Calculated properties

## amorphous SiO2 with 4.1 OH/nm², reaction O-H* + HfCp(NMe2)3 → O-Hf(C5H5)(NMe2)2* + HNMe2 (HfCp(NMe2)3 = (cyclopentadienyl)tris(dimethylamido)hafnium) at a full inhibitor layer of 1,2,4-triazole (bound by triazole + OH* → C2H2N3* + H2O; 3.4 per nm²), less one molecule per cell,, 1.45 nm² cell
optB88-vdW//r2SCAN+rVV10 results
remark: not checked against measurements; from a constrained structure, not a true saddle; one patch of a glass that a learned potential made; the slab has a lower form
transition-state energy (relative to the separated reactants): -0.81 eV
activation barrier (from the adsorbed state): 0.37 eV
shift of the transition-state energy by the inhibitor (inhibited less uninhibited surface, each at its best site): 1.09 eV